Within Stillinger-Weber (force field), rhombohedral ordered Hg0.25Zn0.75Se0.5Te0.5 (space group R3m) (ε_[1-100] = -1%, uniaxial) is found to have a min. optical phonon freq. at Γ (imag. as negative) of 37.17 1/cm.
trigonal KNaHgF6 (space group P312) was studied in DFT-r2SCAN (remark: doubtful: differences from other cells or methods may come from unequal k-meshes, smearings or other settings), where its min. optical phonon freq. at Γ (imag. as negative) equals 45.55 1/cm.
trigonal CaMgAu2In2 (space group P-3m1) was studied in DFT-r2SCAN, where its min. optical phonon freq. at Γ (imag. as negative) equals 42.53 1/cm.
Within DFT-PBEsol, trigonal GaAlBAs3 (space group P3m1) (external pressure of 7.5 GPa) is found to have a min. optical phonon freq. at Γ (imag. as negative) of 49.23 1/cm, a directionally averaged lattice thermal conductivity κL at 300 K of 26.52 W m⁻¹ K⁻¹, a κph(300 K) perpendicular to the c axis of 30.65 W m⁻¹ K⁻¹, a κL,c(300 K) of 18.26 W m⁻¹ K⁻¹ and a mean κ_lat of the monoisotopic crystal at T = 300 K of 26.91 W m⁻¹ K⁻¹.
Within DFT-HSE06, Au3Ga2 (space group P-3m1) is found to have a min. optical phonon freq. at Γ (imag. as negative) of 47.16 1/cm.
orthorhombic TaSi (space group Pnma) (ε_[001] = +1%, uniaxial) was studied in SevenNet-0 (machine-learned potential), where its min. optical phonon freq. at Γ (imag. as negative) equals 42.54 1/cm.
Within DFT-HSE06, rhombohedral YCuSTe (space group R-3m) is found to have a min. optical phonon freq. at Γ (imag. as negative) of 28.52 1/cm.
Within rVV10, triclinic Tl3Ga3SeS2Te3 (space group P1) (external pressure of 2 GPa) is found to have a min. optical phonon freq. at Γ (imag. as negative) of 29.59 1/cm.
Within DFT-r2SCAN, Ta2VCrCo2 (space group C2/m) is found to have a min. optical phonon freq. at Γ (imag. as negative) of 96.46 1/cm.
Within DFT-r2SCAN, cubic Ti3Cu (space group Pm-3n) is found to have a min. optical phonon freq. at Γ (imag. as negative) of 129.0 1/cm.
Within PET-OMat-S (machine-learned potential), tetragonal ZrTi2AgIn2 (space group I4/mmm) is found to have a min. optical phonon freq. at Γ (imag. as negative) of 70.29 1/cm.
tetragonal CaPt3B (space group P4mm) was studied in optPBE-vdW, where its min. optical phonon freq. at Γ (imag. as negative) equals 85.87 1/cm.
cubic MnFe2Ga (space group Fm-3m) was studied in SevenNet-l3i5 (machine-learned potential) (remark: not the ground state), where its min. optical phonon freq. at Γ (imag. as negative) equals 78.03 1/cm.
hexagonal ScAgO2 (space group P63/mmc) ((0001) plane strained biaxially by -0.5%) was studied in DFT-PBEsol, where its min. optical phonon freq. at Γ (imag. as negative) equals 37.88 1/cm, its directionally averaged lattice thermal conductivity κL at 300 K equals 21.84 W m⁻¹ K⁻¹, its κph(300 K) perpendicular to the c axis equals 17.95 W m⁻¹ K⁻¹, its κL,c(300 K) equals 29.62 W m⁻¹ K⁻¹ and its mean κ_lat of the monoisotopic crystal at T = 300 K equals 21.93 W m⁻¹ K⁻¹.
Within rVV10, FeC2N2S2 (space group C2/m) (-0.75% uniaxial strain along [100]) (remark: not the ground state) is found to have a min. optical phonon freq. at Γ (imag. as negative) of 113.3 1/cm.
Within DFT-PBEsol, cubic Pt3Si (space group Pm-3m) is found to have a min. optical phonon freq. at Γ (imag. as negative) of -69.35 1/cm.
Within MACE-MPA-0 (machine-learned potential), orthorhombic La2NiCu (space group Amm2) is found to have a min. optical phonon freq. at Γ (imag. as negative) of 66.90 1/cm.
tetragonal CoFePt2 (space group I-4m2) was studied in DFT-PBEsol (remark: not the ground state), where its min. optical phonon freq. at Γ (imag. as negative) equals 145.3 1/cm.
rhombohedral CsRb2BiF6 (space group R3) ((0001) plane strained biaxially by +1%) was studied in DFT-PBEsol, where its min. optical phonon freq. at Γ (imag. as negative) equals 59.36 1/cm, its mean electronic dielectric constant ε∞ equals 2.269, its orientationally averaged refractive index in the long-wavelength limit equals 1.506 and its birefringence n∥ − n⊥ relative to the optic axis equals -0.018.
monoclinic InAl3Ga3P4Sb3 (space group Cm) ((001) plane strained biaxially by +3%, remaining dimensions unchanged) was studied in SevenNet-0+D3(BJ) (machine-learned potential), where its min. optical phonon freq. at Γ (imag. as negative) equals 38.00 1/cm.
rhombohedral SbAsN6 (space group R3) (ε_[11-20] = +0.5%, uniaxial) was studied in DFT-r2SCAN, where its min. optical phonon freq. at Γ (imag. as negative) equals 130.6 1/cm.
tetragonal ordered Hf1.5Ti0.5Pd (space group P4mm) was studied in DFT-PBEsol, where its min. optical phonon freq. at Γ (imag. as negative) equals 66.22 1/cm, its basal-plane resistivity due to electron-phonon scattering at 300 K equals 17.27 uOhm cm, its phonon-induced electrical resistivity in the c direction at 300 K equals 25.88 uOhm cm, its total EPC strength λ equals 0.344 and its electron mean free path at 300 K equals 7.806 nm.
Within PBEsol+D4, orthorhombic BrCl (space group Cmcm) (remark: doubtful: it relaxed to a cell whose proportions differ from the given one's by over 8%) is found to have a min. optical phonon freq. at Γ (imag. as negative) of 45.92 1/cm.
tetragonal V2Si (space group I4/mcm) was studied in DFT (LDA), where its min. optical phonon freq. at Γ (imag. as negative) equals 150.3 1/cm.
monoclinic CuAg4Sn (space group C2/m) was studied in DFT-r2SCAN, where its min. optical phonon freq. at Γ (imag. as negative) equals 45.16 1/cm.
tetragonal LaIr2B2N (space group I4/mmm) (ε_[001] = +0.8%, uniaxial) was studied in SevenNet-0 (machine-learned potential), where its min. optical phonon freq. at Γ (imag. as negative) equals 66.76 1/cm.
tetragonal BeHg2Zn2Se5 (space group I-4m2) (ε_[100] = +1.2%, uniaxial) was studied in PET-OMAD-S+D3(BJ) (machine-learned potential), where its min. optical phonon freq. at Γ (imag. as negative) equals 25.02 1/cm.
rhombohedral Ga5N3As2 (space group R3m) (cell parameters taken from Ga5N3P2) was studied in DFT-PBEsol, where its min. optical phonon freq. at Γ (imag. as negative) equals 34.64 1/cm.
monoclinic LiH2I (space group P21/m) was studied in HSE06+D3 (remark: doubtful), where its min. optical phonon freq. at Γ (imag. as negative) equals -115.9 1/cm.
hexagonal Ca3GaAsO3 (space group P63/mmc) was studied in DFT-r2SCAN, where its min. optical phonon freq. at Γ (imag. as negative) equals -213.8 1/cm.
monoclinic Ga2Al4PNAs4 (space group Cm) (under +3% shear between [001] and [010]) was studied in DFT-PBEsol, where its min. optical phonon freq. at Γ (imag. as negative) equals 72.80 1/cm.
tetragonal YRh2NiB (space group P4/mmm) was studied in DFT-r2SCAN, where its min. optical phonon freq. at Γ (imag. as negative) equals 92.74 1/cm.